Computed values

Crystal	Space group	Functional	Result
Ba1 Mn2 N1 P1	Cmcm, orthorhombic	DFT-r2SCAN	barium electric field gradient (Vzz) -5.85 ×10²¹ V/m²; quadrupole asymmetry parameter for barium 0.38; magnitude of the Ba quadrupole coupling constant 33.4 MHz; highest NQR transition frequency for Ba 17.1 MHz; manganese electric field gradient (Vzz) 5.85 ×10²¹ V/m²; quadrupole asymmetry parameter for manganese 0.32
MgMnF5	P-1	r2SCAN+U	second-order elastic constant C45 -10.5 GPa; second-order elastic constant C46 12.3 GPa; second-order elastic constant C56 -37.3 GPa
Al4 La3 Pd4	Immm, orthorhombic	DFT-r2SCAN	bulk modulus B0 93 GPa
Ge4 Y3 Zn4	Immm, orthorhombic	DFT-r2SCAN	σ_abs/V for a small spherical nanoparticle in water at λ = 400–700 nm 12 μm²/μm³; σ_abs/V for a small spherical nanoparticle in water at λ = 700–1350 nm 4.4 μm²/μm³
F1 O4 Sr1 Tc1	C2/m, monoclinic	DFT-r2SCAN	E_f -2.37 eV atom⁻¹
Br2 Cl6 Na3 Re1	C2/m, monoclinic	r2SCAN+rVV10	E_f -1.34 eV atom⁻¹
LaYAs	I4/mmm	r2SCAN+rVV10	ρλ along the worst axis 44.4 ×10⁻¹⁶ Ω m²; spin polarization of the current 11 %
Ho2 K3 Se6 Y1	C2/m, monoclinic	r2SCAN+rVV10	CBM effective mass 0.52 m₀
C24H16HgMn2N4S6Sb2	P-1	r2SCAN+rVV10 shifted to the HSE06 gap	calculated onset energy in excess of the band gap Eg 0.13 eV; E_onset (direct absorption, α = 10/μm) 3.84 eV; direct-transition absorption coefficient α(589 nm) 0.82 per μm; ideal solar cell efficiency η (thickness L = 0.5 μm, direct absorption) 18.0 %
Mn1 S2 Te1	P2/m, monoclinic	DFT-HSE06	calculated energy band gap 0.00 eV
Rb2LiFeAs2	Ibam	DFT-HSE06	calculated energy band gap 1.54 eV
Ca1 Pd3 Sc2	P4/mmm, tetragonal	DFT-r2SCAN	minimum Sc–Pd interatomic distance 2.77 Å; minimum Ca–Pd interatomic distance 3.14 Å
CdZnO2	Pc	r2SCAN with spin–orbit coupling	valence-band spin-splitting energy 1 meV; SOC-induced conduction-band spin splitting 0.00 meV
C13H20O2	Cc, monoclinic	r2SCAN+rVV10	hole effective mass mh* at 17° from the (001) normal 3.9 m₀; b-axis hole effective mass 21 m₀; mh* (17° from a) 22 m₀
Cr3 Na4 Np1 S8	R-3m, rhombohedral	DFT-r2SCAN	net magnetic moment μ 0.00 Bohr magnetons per atom
Cu5 Ni1 Zn2	P4/mmm, tetragonal	DFT-r2SCAN	bulk modulus B0 157 GPa